Computed values

Task: estimate the GGA-PBEsol result for Na-site Li (Li_{Na}) (11-fold site) in tetragonal Na₃CoO₂ (P4₂/mnm) (substitution level 1/24).
Answer: total spin moment per cell 16 μB and maximum spin magnetic moment on a single atom 1.646 μB

Q: What does LDA give for neutral In on the Se site (In_{Se}) (site 4 of 4) in trigonal In₃Se₂S (P3m1) (cell size N_atoms = 48) (remark: doubtful)?
A: The total spin moment per cell is 0.283 μB and the maximum spin magnetic moment on a single atom is 0.077 μB.

Q: What does GGA-PBEsol give for a neutral Bi monovacancy (V_{Bi}) (site 1 of 2) in tetragonal CsRbMg₂Bi₂ (P4mm) (cell size N_atoms = 24) (remark: doubtful)?
A: The total spin moment per cell is 0.332 μB and the maximum spin magnetic moment on a single atom is 0.019 μB.

Q: What does GGA-PBEsol give for a neutral Cl monovacancy (V_{Cl}) in rock-salt KCl (cell size N_atoms = 32)?
A: The total spin moment per cell is 1.001 μB and the maximum spin magnetic moment on a single atom is 0.010 μB.

Task: estimate the GGA-PBEsol result for P substituting for O in MgH6Cu3O6Cl2 (P-3m1) (1 in 18).
Answer: total spin moment per cell 6 μB and maximum spin magnetic moment on a single atom 0.611 μB

Q: What does GGA-PBEsol give for a neutral Sc monovacancy (V_{Sc}) (site 1 of 3) in orthorhombic Sc₅GaN₆ (Pmmm) (cell size N_atoms = 48) (remark: doubtful)?
A: The total spin moment per cell is 0.252 μB and the maximum spin magnetic moment on a single atom is 0.047 μB.

Task: estimate the GGA-PBEsol result for neutral interstitial F (Fᵢ) in orthorhombic KNbO₃ (Amm2) (cell size N_atoms = 30).
Answer: total spin moment per cell 1 μB and maximum spin magnetic moment on a single atom 0.481 μB

Task: estimate the rSCAN result for a neutral Sc monovacancy (V_{Sc}) in monoclinic YScAlInN₄ (P2/m) (cell size N_atoms = 32).
Answer: total spin moment per cell 2.995 μB and maximum spin magnetic moment on a single atom 0.314 μB

Task: estimate the vdW-DF-cx result for Ag-site Mn (Mn_{Ag}) (site 1 of 2) in monoclinic Ag₂TeS₃ (Cc) (substitution level 1/12).
Answer: total spin moment per cell 4 μB and maximum spin magnetic moment on a single atom 4.293 μB

Task: estimate the GGA-PBEsol result for Te-site I (I_{Te}) (site 2 of 2) in a sheet of Mo₅S₇SeTe₂ (x_I = 25%).
Answer: total spin moment per cell 1 μB and maximum spin magnetic moment on a single atom 0.241 μB

Q: What does GGA-PBEsol give for F-site Cl (Cl_{F}) (site 3 of 3) in monoclinic CaVF₅ (C2/c) (substitution level 1/20)?
A: The total spin moment per cell is 8 μB and the maximum spin magnetic moment on a single atom is 1.620 μB.

Q: What does LDA give for Se-site Sb (Sb_{Se}) (site 1 of 6) in monoclinic Cd₄GeSe₆ (Cc) (substitution level 1/24) (remark: doubtful)?
A: The total spin moment per cell is 0.273 μB and the maximum spin magnetic moment on a single atom is 0.054 μB.

Q: What does GGA-PBEsol give for Fe substituting for Ga (next to 1 As and 3 Sb) in Ga2AsSb (Pmn21) (1 in 16) (remark: doubtful: the moment doesn't fit the electron count, so bands are partly filled on this k-mesh)?
A: The total spin moment per cell is 3.468 μB and the maximum spin magnetic moment on a single atom is 2.697 μB.

Task: estimate the GGA-PBEsol result for P-site Ge (Ge_{P}) in tetragonal Al₄PAs₃ (I-42m) (substitution level 1/5) (remark: doubtful).
Answer: total spin moment per cell 0.295 μB and maximum spin magnetic moment on a single atom 0.038 μB

Task: estimate the GGA-PBEsol result for neutral Se on the Hg site (Se_{Hg}) (next to 4 Te) in trigonal Hg₂ZnSeTe₂ (P3m1) (cell size N_atoms = 24).
Answer: total spin moment per cell 1.969 μB and maximum spin magnetic moment on a single atom 0.520 μB

Q: What does HSE12s give for a neutral B interstitial in Cr4BiSe8 (R-3m) (26-atom cell)?
A: The total spin moment per cell is 24.34 μB and the maximum spin magnetic moment on a single atom is 3.561 μB.